Computed values

bare α-Al2O3(1-102), ordered monolayer of the alcohol C12H26O (R-OH → RO* + H*, R = dodecyl, H* on a surface anion) | rev-vdW-DF2 (remark: not checked against measurements; a small difference, which magnifies errors) | reaction energy per added molecule (on going from 2.74 to 4.11 per nm², negative if favourable) -3.1 eV
N dangling bond (backed by two Si) with added OH near the interface of nitrided SiO2 on Si(001), 2.0 Å into the amorphous SiO2 from interface 2 | r2SCAN (remark: one site in one model; the site was built around H, so may be tight; a lower structure may be missing; not checked against measurements) | passivation reaction energy (negative if exothermic) exchanging atoms with O2 molecules and H2 molecules (Fermi level at mid-gap of Si) -1.17 eV | passivation reaction energy (negative if exothermic) from H2O, releasing 1/2 H2 (Fermi level at mid-gap of Si) 1.32 eV
4H-SiC, defect pair of As on the Si site and a C interstitial, in its lowest form at each charge | DD-r²SCAN (remark: not checked against measurements) | relaxation volume (charge 0) 13.8 Å³ | slope of the formation energy with tensile biaxial strain in the (001) plane (charge 0) -484 meV/% | slope of the formation energy with tensile strain under uniaxial stress along [100] (charge 0, minimum over orientations) -270 meV/% | slope of the formation energy with tensile strain under uniaxial stress along [100] (charge 0, maximum over orientations) -39 meV/%
FE PbZr0.5Ti0.5O3 (tetragonal, P4mm, (001) orientation) contacted on both sides by TiN(001) electrodes shorted together, 16 cation planes thick, ending in (Zr,Ti)O2 below and PbO above, ordered alloy, rock-salt TiN strained to fit the film, abrupt single-domain model, polarized away from the top interface, at the interface that the polarization points toward | r²SCAN+rVV10 (remark: not checked against measurements; the electrode is strained by up to 5.5%) | areal density of contacts from the film's Zr to the electrode's Ti 12.6 per nm² | shortest length of contacts from the film's Zr to the electrode's Ti 2.92 Å | mean length of contacts from the film's Zr to the electrode's Ti 2.93 Å
extra Rh atom in borophosphosilicate glass with 3 B and 2 P per 14 Si, charge -1, Fermi level at mid-gap, mean over cells' lowest sites | DD-PBE0 on r²SCAN geometries (remark: not checked against measurements; the glass is a bond-switching model) | solution energy (against a free Rh atom) 0.94 eV
Ge (Fd-3m) doped with 0.781 at.% substitutional Pb (3.4×10²⁰ cm⁻³), periodic array of neutral dopants, at the undoped r2SCAN lattice, no spin-orbit coupling, conduction band edge taken at L | r2SCAN (remark: not checked against measurements) | band velocity relative to the undoped band's (corrected for the array's band folding, conduction band, at the level that one electron per dopant would reach) 1 | spectral weight kept by the unfolded band (conduction band, at the level that one electron per dopant would reach) 99 % | share of the band on Pb (conduction band, at the level that one electron per dopant would reach) 0.5 % | share of the band on the replaced atom before doping (conduction band, at the level that one electron per dopant would reach) 0.8 %
(001)-oriented polar orthorhombic Hf0.5Zr0.5O2 (space group Pca2_1) between short-circuited oxygen-terminated IrO2(100) electrodes, 8 cation planes thick, ordered alloy, rutile IrO2 strained to fit the film, abrupt single-domain model, polarization counted from cubic fluorite, with 1/2 O added for each outermost cation at its top interface, polarized toward the top interface | TASK on r²SCAN+rVV10 geometries (remark: not checked against measurements; an electrode reconstructed) | out-of-plane electric field in the film (negative if it opposes the polarization) 4.4 MV/cm
BN (space group F-43m), Zn on the B site, charge +1, spin 1, about C3v symmetry, nucleus: B with 4 N at 1.54 to 1.57 Å, 1.54 Å from the atom with the most spin, mean of 6 alike | HSE06 (remark: in a test radical the isotropic part was over 25% off the all-electron value) | principal ¹¹B hyperfine value (smallest in size) -5.26 MHz | principal ¹¹B hyperfine value (middle in size) -7.32 MHz | principal ¹¹B hyperfine value (largest in size) -8.41 MHz | core-polarization part of the isotropic ¹¹B hyperfine coupling 0.12 MHz
monoclinic HfO2 (space group P21/c), defect pair of La on the Hf site and Zr on the Hf site, charge +1, spin 1, about C1 symmetry, nucleus: Zr with 7 O at 2.05 to 2.20 Å, part of the defect, 2.05 Å from the atom with the most spin | r²SCAN on HSE06 geometries | quadrupole coupling eQVzz/h of ⁹¹Zr 10.7 MHz | net spin on the atom (in its Voronoi cell) -0.023 electrons
interstitial O in amorphous In-Ga-Zn oxide (In:Ga:Zn = 1:1:2), at a site where it rests at charge 0 as a peroxide ion, with O bonded to Zn at 1.97 Å, In at 2.17 Å, and O bonded to Zn at 2.06 Å, Zn at 2.06 Å, Zn at 2.41 Å, Fermi level at the conduction band minimum, against ½O2 | HSE06 (remark: a learned potential made the glass; not checked against measurements, and a related check on crystals missed; a single hole may be bound too weakly; one site in one model) | formation energy (charge -1) 0.54 eV
amorphous Ga-Zn mixed oxide with a molar Ga-to-Zn ratio of 1:5, O atom (neighbours Zn at 1.83 Å (which has 4 O), Zn at 1.90 Å (4 O), Zn at 1.90 Å (4 O); 3.15 Å from the defect) at an O vacancy (charge 0; the missing O was bonded to 4 Zn; nearest metals Zn at 1.4 Å, Zn at 1.9 Å, Zn at 1.9 Å, Ga at 3.3 Å and Zn at 3.5 Å) | r²SCAN with a full core hole (remark: such values missed their lab check; a learned potential made the glass) | shift of the onset of the O K-edge absorption (relative to the same atom without the defect) -0.24 eV | shift of the centroid of the O K-edge absorption (relative to the same atom without the defect) 0.03 eV
Ni3Al (space group Pm-3m), I interstitial defect, most stable site, I takes a site of Al and pushes that atom out, I next to 12 Ni, one Al atom moved from its own site to a site of Ni, host Ni displaced off the lattice sites | r2SCAN (remark: run without spin, though r2SCAN would give the crystal moments; rough, from a coarse k-mesh) | relaxation volume 31.6 Å³
bare Ru(0001), band of the antisymmetric deformation of CH3 bonded to two Ru (mixed with the umbrella of CH3 bonded to two Ru; the higher in wavenumber of 2 such; one mode per cell) at the reacting site after the step AlMe3 → AlMe2* + Me*, 1.0 nm² cell | r²SCAN+rVV10 (remark: such values missed their lab check in r2SCAN+rVV10; the product may have lower forms) | harmonic wavenumber 1500 cm-1 | harmonic wavenumber with D in place of H 1082 cm-1
Ga at the Σ17 (530)[001] STGB in bcc Mo, one solute atom per 0.87 nm² | RPBE (remark: only its sign in r2SCAN was checked against measurements) | Rice-Wang change in the work of separation per solute atom (negative if embrittling) (solute at its most stable site on either fracture surface) -1.35 eV
α-cristobalite SiO2(101) terminated by 4.9 non-geminal single silanol groups per nm², reaction O-Cu(acac)* + N2H4 → O-Cu(NHNH2)* + Hacac (co-reactant's ligand exchange; following O-H* + Cu(acac)2 → O-Cu(acac)* + Hacac; the grafted Cu is bonded to one O of the surface), 1.63 nm² cell | rev-vdW-DF2//r²SCAN+rVV10 (remark: not checked against measurements) | adsorption energy before reaction (negative if bound) -1.23 eV | reaction energy (from the separated reactants to the separated products) 0.04 eV | reaction energy (from the separated reactants to the separated products, at the best site found) -0.05 eV | reaction energy (from the separated reactants to the adsorbed products, before desorption) -0.05 eV | desorption energy of the gaseous product 0.10 eV
single arsenic vacancy near the interface of fully strained In0.5Ga0.5As on (001)-oriented InP, 6.6 Å into the In0.5Ga0.5As from interface 1, at a site bonded to 2 Ga + 2 In | HSE06 (remark: one site in one model) | net spin moment (charge state 0) 1 μB | shortest distance across the vacancy, In-In (charge state 0) 3.02 Å | largest Hirshfeld spin of one atom, on Ga (charge state 0) 0.34 μB
amorphous La2Si2O7, reaction La-O + HBr → La-Br + H-O of one molecule with one La-O bond, at one 2.46 Å bond picked as typical, with the attacked La bonded to 6 O, and the leaving O to 1 Si and 2 La at angles of 120° and 132° to the bond | r²SCAN+rVV10 (remark: a learned potential made the glass; other bonds change too; the molecule falls apart with no barrier; includes a lasting rearrangement of the glass) | zero-point correction to the reaction energy (from the free gas and the empty glass) 0.17 eV
clean GaAs(111)A-2×2, reaction CCl4(g) → CCl3* + Cl* (dissociative adsorption; CCl3 goes to the As atom and Cl to the Ga atom) at two bonded surface atoms (bare Ga and bare As), 1.66 nm² cell | HSE06-D3(BJ)//r²SCAN+rVV10 (remark: not checked against measurements) | adsorption energy before reaction (negative if bound) -0.52 eV | reaction energy (from the separated reactants to the product) -0.86 eV
CoSi2 (space group Fm-3m), brittle cleavage along a (111) sheet of Ga solutes occupying Si lattice sites, fluorite-type structure, 2.05 Ga per nm² or 1 per 4 primitive cells of the plane, neutral cell, cut between atomic planes 1.53 Å apart, with Si outermost on both sides | r²SCAN+rVV10 on r²SCAN geometries (remark: not checked against measurements) | change in the rigid work of separation per Ga atom (from the pure crystal's) -0.40 eV | peak traction (in rigid separation, estimated at r2SCAN's peak opening) 29.8 GPa | relative change in the peak traction (from the pure crystal's, estimated at r2SCAN's peak opening) -6.5 %
a-InGaZnO (In:Ga:Zn = 2:1:3), O atom (bonded to 1 In and 2 Zn; 3.04 Å from the defect) at an O vacancy (charge +2; the missing O was bonded to 2 In and 2 Zn; nearest metals Zn at 2.1 Å, In at 2.3 Å, In at 2.3 Å, Zn at 2.4 Å and Zn at 3.5 Å) | r2SCAN (remark: such values missed their lab check; a learned potential made the glass) | quadrupole coupling C_Q of ¹⁷O 5.09 MHz | field-gradient asymmetry η 0.89
amorphous In-Ga-Zn oxide (In:Ga:Zn = 3:2:1), In atom (bonded to 6 O; 3.95 Å from the defect) at an O vacancy holding two H (charge 0; as two H on metals; the missing O was bonded to 1 In and 2 Ga; nearest metals Ga at 2.1 Å, In at 2.1 Å, Ga at 2.4 Å, Ga at 3.2 Å and In at 3.7 Å) | HSE06 on r²SCAN geometries (remark: such values missed their lab check, which had only other elements; a learned potential made the glass) | quadrupole coupling C_Q of ¹¹⁵In 131 MHz
diamond (C), defect pair of substitutional Al and a vacancy, net spin 1 μB at charge 0 and 2 μB at charge -1 | DD-r²SCAN (remark: such values missed their lab check) | emission width at 0 K (electron capture at charge 0) 0.13 eV | emission width at 0 K (hole capture at charge -1) 0.21 eV
low-density a-InGaZnO4 (ρ = 4.75 g/cm³), O atom (bonded to 2 In and 1 Ga; 3.37 Å from the defect) at an O vacancy with one H 3.0 Å away (charge -1; as H on metal; the missing O was bonded to 2 In and 1 Zn; the metals nearest to the vacant site are In at 1.4 Å, In at 2.4 Å, Zn at 2.6 Å, Ga at 3.1 Å and In at 3.7 Å) | r2SCAN (remark: not checked against measurements; a learned potential made the glass; metals trap two of the electrons, and in HSE06 such forms are almost never as stable as charge +1; without the cell's charged background, about 0.2 eV higher per unit of positive charge; with the core hole its sign may differ) | initial-state O 1s binding-energy shift (relative to its element's mean in the defect-free film) 0.03 eV | initial-state O 1s binding-energy shift (relative to the same atom without the defect) -0.48 eV
gas-phase ligand exchange Ir(acac)(cod) + Al(CH3)2Cl → Ir(cod)Cl + Al(acac)(CH3)2, acac: acetylacetonate, cod: 1,5-cyclooctadiene | ωB97X-D3(BJ) | Ir-O distance (reacting bond in the first reactant) 2.06 Å | Ir-O Mayer bond order (reacting bond in the first reactant) 0.87 | Hirshfeld charge on the Ir in the first reactant 0.20 e | Al-Cl distance (reacting bond in the second reactant) 2.11 Å | Al-Cl Mayer bond order (reacting bond in the second reactant) 1.14 | Hirshfeld charge on the Al in the second reactant 0.58 e
InAl3As4 (space group P-43m), B interstitial defect, an ordered alloy | DD-RSH-CAM | distance from the B atom to its nearest neighbour, As (charge +3) 2.20 Å | distance from the B atom to its nearest neighbour, As (charge +1) 2.00 Å | distance from the B atom to its nearest neighbour, Al (charge -1) 2.01 Å
antiparallel bilayer of Bi2SeTe2 in AbCaB BaCbA stacking, sites lettered from the bottom, anions in capitals | r²SCAN+rVV10 (remark: not checked against measurements) | energy relative to AbCaB CbAcB stacking 117.52 meV per unit cell | interlayer spacing between the facing atomic planes 4.035 Å
Y/W co-doped tetragonal ZrO2 (P42/nmc) with 12.5% Y and 6.25% W on the cation sites, stress-free, one quasi-random Zr26Y4W2O64 cell | r²SCAN+rVV10 (remark: the tetragonal cell is distorted, and is tetragonal only on average) | mean bond length of W 1.865 Å
β-Si3N4(0001) with 6.0 F and 6.0 NH per nm², after adsorbing 5.3 HF per nm², 1.50 nm² cell | HSE06//r²SCAN+rVV10 (remark: a rebuilt layer, which a real surface needn't reach) | shift of the vacuum level from the unmodified surface (against the potential deep in the slab) -0.55 eV
interfacial Co at coincident Rh(111)/Ti(0001), one solute atom per 1.00 nm², matched at 16:13 surface cells, rotated by 13.9°, Ti strained by 1.6% and 1.6% | RPBE (remark: not checked against measurements; an idealized interface, with no sites tried inside the Ti; a lower structure may exist) | segregation energy from a substitutional site in bulk Rh (negative if bound) (most stable site) -0.05 eV
the gas-phase dissociative electron attachment e⁻ + V(O)Et3 → VEt3⁻ (rearranged) + O | ωB97M-V//ωB97X-D3(BJ) (remark: not checked against measurements) | thermochemical threshold energy at 0 K 5.35 eV
hydroxylated hexagonal La2O3(0001) surface at a coverage of 10.0 OH nm⁻², surface O atom (bonded to H and 2 La, and to Al of the adsorbate; 0.2 Å above the adsorbate-free surface's top heavy atom) beside the adsorbed product of the step O-H* + AlCl3 → O-AlCl2* + HCl, coverage 0.83 per nm² | HSE06 ΔSCF on r²SCAN+rVV10 geometries (remark: its lab check passed, but had no case like this; one of several forms of this termination; the surface is metastable, as it has a lower form; the substrate's O line converged slowly; the product may have lower forms; a little less sure, as it converged slowly) | core-level O 1s binding-energy shift (relative to the substrate's own line) 3.79 eV
cassiterite (SnO2), Rh on the Sn site, in its lowest form at each charge | HSE06 (remark: not checked against measurements) | relaxation volume (charge -1, Fermi level at the valence band top) -2.2 Å³ | relaxation volume (charge -1, Fermi level at the conduction band bottom) -11.0 Å³ | slope of the formation energy with tensile biaxial strain in the (001) plane (charge -1, Fermi level at the valence band top) 33 meV/% | slope of the formation energy with tensile strain under uniaxial stress along [100] (charge -1, Fermi level at the valence band top) 7 meV/%